DFT-LDA run on Pt3Ag2 (space group I4/mmm), (101) surface, 8.3 Å film finished: work function = 5.3 eV
HSE run on tetragonal Cu4 Hf1 Zn4 (space group I4/mmm), (100) face, t_film = 4.2 Å (remark: doubtful) finished: work function = 4.3 eV
BEEF-vdW run on hexagonal As1 C2 Ge1 Zr4 (space group P-6m2), (11-20) face, t_film = 8.4 Å finished: work function = 3.8 eV
r²SCAN run on NbTe2 (niobium ditelluride), sheet finished: work function = 5.2 eV
SOGGA run on LaAu2ZnAl, (100) film, about 8 Å thick, with Ge for the outermost Al finished: work function = 3.7 eV
r²SCAN run on orthorhombic In1 Pd2 Rh1 Sn2 Y3 (space group Amm2), (110) face, t_film = 5.3 Å finished: work function = 3.6 eV
optB88-vdW run on Au1 Cu2 In4, (100) film, about 11 Å thick, orientation given in the ordered crystal's axes, with silver in place of the outermost indium finished: work function = 4.4 eV
r2SCAN+SOC run on monoclinic Ge1 Sc3 Te2 (space group C2/c), (010) face, t_film = 18.1 Å finished: work function = 3.6 eV
mBEEF run on Al3 Cu1 Ni2 Y3, (10-10) film, around 12 Å in thickness, indices relative to the ordered structure's axes finished: work function = 3.1 eV
HSE run on tetragonal Au2 Ni1 Zn1 (space group P4mm), (110) face, t_film = 6.0 Å (remark: doubtful) finished: work function = 4.9 eV
r2SCAN+rVV10 run on Ca3IrAl3Si2 (space group P-62m), (10-10) surface, 5.9 Å film finished: work function = 3.3 eV
GGA-PBEsol run on Pt7Ni4 (space group P-1), (100) surface, 4.5 Å film finished: work function = 5.6 eV